{"formula": "disordered RuO2 adlayer on Ru(0001) with surface OH coverage of 3.8 per nm² (model of native RuOx on Ru)", "case": "reaction OH* + Hacac → acac* + H2O (Hacac = acetylacetone (enol)), supercell area of 1.57 nm²", "xc": "rev-vdW-DF2//r²SCAN+rVV10", "remark": "not checked against measurements; its electronic state is in doubt; one patch of a glass that a learned potential made", "reaction energy from the separated reactants to the adsorbed products [eV]": -0.35, "ΔE_rxn (separated reactants → separated products) [eV]": -0.09, "desorption energy of the gaseous by-product [eV]": 0.26}
{"formula": "α-cristobalite SiO2(101) with 4.9 single silanols per nm²", "case": "reaction O-Hf(NEtMe)3* + H2O2 → O-Hf(NEtMe)2(OOH)* + HNEtMe (co-reactant's ligand exchange; following O-H* + Hf(NEtMe)4 → O-Hf(NEtMe)3* + HNEtMe; the grafted Hf is bonded to one O and one OH of the surface), 1.63 nm² cell", "xc": "r²SCAN+rVV10", "R(Hf-O) in the transition-state geometry, new bond [angstrom]": 2.34, "R(H-O) in the transition-state geometry, new bond [angstrom]": 1.51, "R(H-N) in the transition-state geometry, new bond [angstrom]": 1.41, "transition-state interatomic distance of the O–H bond broken in the reaction, smaller of two values [angstrom]": 1.02, "TS bond length of the longer of the two O–H bonds that are cleaved [angstrom]": 1.11, "d(Hf–N) at the TS (bond cleaved) [angstrom]": 2.14}